{"formula": "protolysis MoOCl4 + CH3C(O)OH → MoO(CH3C(O)O)Cl3 + HCl (gas phase)", "xc": "transition-state theory with Eckart tunneling on CCSD(T)//ωB97X-D3(BJ)", "remark": "the same calculation in ωB97M-V missed its lab check on rates; overstated, as the saddle lies below the reactants; its basis overbinds saddles with such heavy atoms, so the barrier is probably too low", "log10 of the bimolecular rate constant in cm³/(molecule·s) at 100 °C (high-pressure limit)": -13.2, "log10 of the bimolecular rate constant in cm³/(molecule·s) at 200 °C (high-pressure limit)": -13.5, "log10 of the bimolecular rate constant in cm³/(molecule·s) at 300 °C (high-pressure limit)": -13.6, "log10 of the bimolecular rate constant in cm³/(molecule·s) at 400 °C (high-pressure limit)": -13.7}
{"formula": "clean Ti(0001)", "case": "ordered monolayer of the phosphonic acid C10H6F17O3P (R-PO(OH)2 → RPO3H* + ½ H2, R = 1H,1H,2H,2H-perfluorodecyl), 3.37 molecules/nm², 1 per cell", "xc": "r²SCAN+rVV10 on rev-vdW-DF2 geometries", "remark": "this kind of calculation missed its lab check; r2SCAN+rVV10's magnetism here may be an artefact; such changes were mostly too negative; a packing with broken molecules is lower, so the layer may not last; without spin, though the layer may be magnetic", "work function difference (coated minus uncoated) [eV]": -1.34}
{"formula": "wurtzite AlN", "sg": "P63mc", "case": "Ta on Al's site, charge -1, spin 3/2, about Cs symmetry, nucleus: N with 3 Al at 1.82 to 1.86 Å and 1 Ta at 2.08 Å, 2.08 Å from the atom with the most spin, mean of 2 alike", "xc": "r²SCAN on HSE06 geometries", "remark": "sensitive to the k-mesh; the sign means little, as η is near 1", "¹⁴N quadrupole coupling constant e²qQ/h [MHz]": 0.20}
{"formula": "In-Ga-Zn oxide (amorphous, 4:1:1 metal atomic ratio)", "case": "In atom (neighbours O at 2.12, 2.15, 2.18, 2.21 and 2.22 Å; H at 1.80 Å; nearest metal In at 3.00 Å; 1.8 Å from the defect) at an O vacancy with one H 4.0 Å away (charge -1; as H on metal; the missing O was bonded to 4 In; the metals nearest to the vacant site are In at 1.7 Å, In at 1.9 Å, In at 2.0 Å, Zn at 3.7 Å and Ga at 3.8 Å)", "xc": "HSE06 ΔSCF on r²SCAN geometries", "remark": "not checked against measurements; a learned potential made the glass; metals trap two of the electrons, and in HSE06 such forms are almost never as stable as charge +1; without the cell's charged background, about 0.2 eV higher per unit of positive charge", "ΔEB(In 3d) with respect to the pristine-film In average [eV]": -0.18}
{"formula": "α-cristobalite SiO2(101) with a single-silanol density of 4.9 nm⁻²", "case": "band of the torsion of OH bonded to Si (mixed with the bend of OH bonded to Hf; one mode per cell) at the reacting site after the step O-Hf(C5H5)(NMe2)(OH)* + H2O → O-Hf(C5H5)(OH)2* + HNMe2 (earlier: HfCp(NMe2)3 binds at O-H and loses NMe2 as HNMe2, then H2O replaces the grafted group's NMe2 with OH, releasing HNMe2), lateral cell size 1.6 nm²", "xc": "rev-vdW-DF2", "remark": "not checked against measurements; the product may have lower forms", "infrared intensity I⊥ (per cell, field perpendicular to the surface plane) [km/mol]": 6.3}
{"formula": "CH3CH2O* on Rh(111) bearing 2.5 pre-adsorbed N,N′-dimethylacetamidinate (Me-amd) ligands per nm²", "case": "1.57 nm² cell, Me-amd: N,N'-dimethylacetamidinate", "xc": "RPBE//rev-vdW-DF2", "remark": "the same calculation in rev-vdW-DF2 missed its lab check on clean surfaces", "formation energy referenced to gas-phase CH4, H2O and H2 [eV]": 2.87}
{"formula": "tetragonal P42/nmc HfO2 with Al substituting 6.25% of the cation sites and H substituting 3.12% of the anion sites", "case": "unstressed, disorder represented by a single Hf30Al2O62H2 quasirandom cell", "xc": "r²SCAN+rVV10", "remark": "this method missed its lab check", "ΔE vs. Pca2_1 [meV per formula unit]": 45.5}
{"formula": "GeO2 on Ge(001)", "case": "O vacancy (charge 0; 2.6 Å into the amorphous GeO2 from the interface; nearest its centre are Ge at 1.5 Å, Ge at 1.6 Å and O at 2.5 Å) in a stack", "xc": "PBEsol on HSE06 geometries", "remark": "atoms' shifts narrowly missed their lab check; one small model of the interface", "defect-induced O 1s BE shift without final-state effects (mean of 3 atoms 2.9 Å from the defect center) [eV]": -0.11, "defect-induced initial-state O 1s core-level shift for one atom 3.2 Å from the defect center [eV]": 0.13, "defect-induced initial-state O 1s core-level shift for one atom 3.3 Å from the defect center [eV]": 0.03, "defect-induced initial-state O 1s core-level shift for one atom 3.4 Å from the defect center [eV]": 0.05, "defect-induced initial-state Ge 2p core-level shift for one atom 3.5 Å from the defect center [eV]": 0.10, "defect-induced initial-state Ge 2p core-level shift for one atom 3.6 Å from the defect center [eV]": -0.13}
{"formula": "zinc-blende SiGe", "sg": "F-43m", "case": "Ga on Si's site next to interstitial H, an ordered alloy, charge -1, spin 1/2, about Cs symmetry, nucleus: Si with 4 Ge at 2.38 to 2.40 Å, 8.23 Å from the atom with the most spin", "xc": "DD-PBE0 on HSE06 geometries", "remark": "this charge is never the stable one; probably depends on the cell's size; the isotropic part lacks core polarization", "²⁹Si isotropic hyperfine coupling constant [MHz]": -17.4, "axial component b of the ²⁹Si hyperfine tensor (A∥ = a + 2b) [MHz]": -0.78}
{"formula": "gaseous iPr-amd", "case": "name: the neutral radical of the N,N'-diisopropylacetamidinato ligand", "xc": "G0W0@ωB97X-D3(BJ)//ωB97X-D3(BJ)", "remark": "not checked against measurements", "electron binding energy of occupied level 25, numbered downward from the highest with degenerate levels taken together [eV]": 24.9, "electron binding energy of occupied level 26, numbered downward from the highest with degenerate levels taken together [eV]": 26.8, "electron binding energy of occupied level 27, numbered downward from the highest with degenerate levels taken together [eV]": 27.3, "electron binding energy of occupied level 28, numbered downward from the highest with degenerate levels taken together [eV]": 29.1}
{"formula": "antipolar o-ZrO2 (Pbca) with Ce substituted at 6.25% of the cation sites", "case": "epitaxially strained to the (111) plane of the polar phase at +1% biaxial strain, in its own lowest-energy orientation, single Zr30Ce2O64 SQS", "xc": "PBEsol", "remark": "not checked against measurements", "relative energy (polar Pca2_1 film = 0) [meV per formula unit]": -4.7}
{"formula": "amorphous In-Ga oxide (In:Ga = 1:2)", "case": "O atom (bonded to 1 In and 2 Ga at 1.86 to 2.21 Å), defect-free, quenched sample 7", "xc": "r²SCAN with semicore states", "remark": "such values missed their lab check; a learned potential made the glass", "¹⁷O quadrupole coupling C_Q (eQV_zz/h) [MHz]": 4.03}